Calculated properties

Task: estimate the r²SCAN+rVV10 result for C12H8AgF6N6P in P-1.
Answer: per-atom electron population of the occupied Ag(4d) states 9.8, normalized first moment of the occupied Ag 4d projected density of states about the VBM -2.79 eV, per-atom electron population of the occupied C(2p) states 2.4, normalized first moment of the occupied C 2p projected density of states about the VBM -5.95 eV, per-atom electron population of the occupied P(3p) states 0.8 and normalized first moment of the occupied P 3p projected density of states about the VBM -9.35 eV

Q: What does r²SCAN give for CuNiTe4 in C2/m?
A: The per-atom electron population of the occupied Cu(3d) states is 9.7, the Cu 3d-band center vs. E_F (occupied states) is -3.35 eV, the per-atom electron population of the occupied Ni(3d) states is 8.8, the Ni 3d-band center vs. E_F (occupied states) is -2.45 eV, the per-atom electron population of the occupied Te(5s) states is 1.9 and the Te 5s-band center vs. E_F (occupied states) is -11.67 eV.

Q: What does r²SCAN give for YbSiO3 in Pm-3m?
A: The per-atom electron population of the occupied O(2p) states is 4.6 and the O 2p-band center vs. E_F (occupied states) is -7.87 eV.

Q: What does r²SCAN+rVV10 give for PSeS3 in P21/c?
A: The per-atom electron population of the occupied P(3p) states is 2.9, the per-atom electron population of the occupied Se(4p) states is 3.9, the normalized first moment of the occupied Se 4p projected density of states about the VBM is -3.37 eV, the per-atom electron population of the occupied S(3p) states is 4.4 and the normalized first moment of the occupied S 3p projected density of states about the VBM is -2.92 eV.

Q: What does r²SCAN give for Ag9GaIn2 in P4/mmm?
A: The per-atom electron population of the occupied Ag(4d) states is 9.8, the Ag 4d-band center vs. E_F (occupied states) is -5.12 eV, the per-atom electron population of the occupied In(5s) states is 1.4, the In 5s-band center vs. E_F (occupied states) is -6.00 eV, the per-atom electron population of the occupied In(5p) states is 2.5 and the In 5p-band center vs. E_F (occupied states) is -3.40 eV.

Task: estimate the r²SCAN result for CdPt(PO4)2 in C2/m.
Answer: per-atom electron population of the occupied Cd(4d) states 9.9, normalized first moment of the occupied Cd 4d projected density of states about the VBM -6.72 eV, per-atom electron population of the occupied Pt(5d) states 7.6, normalized first moment of the occupied Pt 5d projected density of states about the VBM -3.88 eV, per-atom electron population of the occupied P(3p) states 1.1 and normalized first moment of the occupied P 3p projected density of states about the VBM -5.86 eV

Task: estimate the r²SCAN result for AgNiSb2 in P-3m1.
Answer: per-atom electron population of the occupied Sb(5p) states 3.5 and Sb 5p-band center vs. E_F (occupied states) -3.63 eV

Task: estimate the r²SCAN+rVV10 result for InS4SiTl in Pnma.
Answer: per-atom electron population of the occupied Si(3p) states 2.2, per-atom electron population of the occupied S(3p) states 4.6 and normalized first moment of the occupied S 3p projected density of states about the VBM -2.12 eV